DFT results

Task: estimate the TASK result for a Si dangling bond (backed by three O) near the interface of SiO2 on the polar faces of 4H-SiC (4.6 Å into the amorphous SiO2 from interface 1, the Si face, (0001), of 4H-SiC against SiO2) (remark: one site in one model; shallow levels aren't counted).
Answer: stable charge state q at EF = EV (4H-SiC) 1 e and q(EF = EC), 4H-SiC 0.00 e